Simulation summary

body-centered cubic Mo(100) with one adsorbed Ru atom in each surface cell (159 Å² surface cell) was studied in r²SCAN (remark: not checked against measurements; the bare face reconstructs in this cell), where its fraction of reflected electrons that keep their in-plane wavevector equals 0.64 and its fraction of electrons reflected into another band equals 0.43. fcc Al(111) with one adsorbed C atom per cell (111 Å² surface cell) was studied in r²SCAN (remark: not checked against measurements), where its fraction of reflected electrons that keep their in-plane wavevector equals 0.59 and its fraction of electrons reflected into another band equals 0.05. Within r²SCAN, carbon adsorption system on fcc iridium (100) with one adsorbed atom per cell (118 Å² surface cell) (remark: not checked against measurements) is found to have a fraction of reflected electrons that keep their in-plane wavevector of 0.76 and a fraction of electrons reflected into another band of 0.26. flat, uncovered fcc-Cu(111) surface without adsorbates (89 Å² surface cell) was studied in r²SCAN (remark: not checked against measurements), where its fraction of reflected electrons that keep their in-plane wavevector equals 1 and its fraction of electrons reflected into another band equals 0.00. Within r²SCAN, P-3m1 Pt2Al3(01-12) with 8.0 O atoms per nm², deposited at random and annealed (mean of 2 samples, 151 Å² surface cell) (remark: not checked against measurements) is found to have a fraction of reflected electrons that keep their in-plane wavevector of 0.44 and a fraction of electrons reflected into another band of 0.58. Within r²SCAN, ruthenium adsorption system on fcc rhodium (111) with one adsorbed atom per cell (100 Å² surface cell) (remark: not checked against measurements) is found to have a fraction of reflected electrons that keep their in-plane wavevector of 0.52 and a fraction of electrons reflected into another band of 0.44. Within r²SCAN, Mo/Si-terminated A15 Mo3Si(100) with a flat, clean surface (95 Å² surface cell) (remark: not checked against measurements) is found to have a fraction of reflected electrons that keep their in-plane wavevector of 1 and a fraction of electrons reflected into another band of 0.34. Within r²SCAN, CsCl-type NiAl(110) with one N adatom per surface cell (93 Å² surface cell) (remark: not checked against measurements) is found to have a fraction of reflected electrons that keep their in-plane wavevector of 0.64 and a fraction of electrons reflected into another band of 0.03. Within r²SCAN, hcp-Ru(0001) slab with one Cl atom adsorbed per supercell (101 Å² surface cell) (remark: not checked against measurements) is found to have a fraction of reflected electrons that keep their in-plane wavevector of 0.89 and a fraction of electrons reflected into another band of 0.18. Within r²SCAN, Al-terminated C2/m CuAl(001) with one adsorbed F atom per cell (cut with its top layer 0.22 Å above the next (Al) layer, termination variant 1, 146 Å² surface cell, cell with β = 125°) (remark: not checked against measurements; the bare face reconstructs in this cell) is found to have a fraction of reflected electrons that keep their in-plane wavevector of 0.60 and a fraction of electrons reflected into another band of 0.47. L10 TiAl(111) with 8.1 O atoms per nm², deposited at random and annealed (mean of 2 samples, 111 Å² surface cell) was studied in r²SCAN (remark: not checked against measurements), where its fraction of reflected electrons that keep their in-plane wavevector equals 0.38 and its fraction of electrons reflected into another band equals 0.08. Within r²SCAN, one chlorine atom per cell adsorbed on Si-terminated fluorite CoSi2(100) (113 Å² surface cell) (remark: not checked against measurements; the bare face reconstructs in this cell) is found to have a fraction of reflected electrons that keep their in-plane wavevector of 0.45 and a fraction of electrons reflected into another band of 0.47.